| Crystal | Space group | Functional | Δn | Refractive index | experimental value |
|---|---|---|---|---|---|
| cubic lanthanum oxide | - | r²SCAN, of the electrons alone, at long wavelengths | 0.000 | 1.998 | La2O3 (P-3m1): refractive index 2 |
| Ga2BaSb2O7 | R32 | HSE06, of the electrons alone, at long wavelengths | 0.118 | 1.788 | - |
| BeCu2GeS4 | I-42m | HSE06, of the electrons alone, at long wavelengths | 0.119 | 2.530 | - |
| GeSi7 | P-43m | r²SCANh, of the electrons alone, at long wavelengths | 0.000 | 3.380 | - |
| Sr3Zr2O7 | I4/mmm | r²SCANh, of the electrons alone, at long wavelengths | 0.014 | 1.952 | - |
| LaYO4 | P21/m | r²SCAN0, of the electrons alone, at long wavelengths | 0.053 | 1.764 | - |
| pyrochlore neodymium stannate | - | r²SCANh, of the electrons alone, at long wavelengths | 0.000 | 1.991 | - |
| CdAg2GeSe4 | Pc | r²SCAN, of the electrons alone, at long wavelengths | 0.025 | 2.818 | - |
| Al3InN4 | Cm | r²SCAN, of the electrons alone, at long wavelengths | 0.067 | 2.194 | - |
| brunogeierite (iron orthogermanate) | - | PBEsol+U, on the structure from r²SCAN+U, of the electrons alone, at long wavelengths | 0.001 | 2.203 | - |
| VZr15O32 | P1 | HSE06, on the structure from r²SCAN+U, of the electrons alone, at long wavelengths | 0.067 | 2.140 | - |
| SrSc2(SeO3)4 | P-1 | r²SCANh, of the electrons alone, at long wavelengths | 0.127 | 1.797 | - |